Crystal; Space group; System; Theory; Calculated largest energy gap near the Fermi level [eV]; Calculated highest occupied to lowest unoccupied eigenvalue gap [eV]; Total magnetic moment per cell [μB]; Maximum site-projected spin moment [μB]
Cu2GeHgS3Te; Cm; Te-site Sb (SbTe), site fraction 1/4; HSE06; 0.503; 0.503; 1; 0.216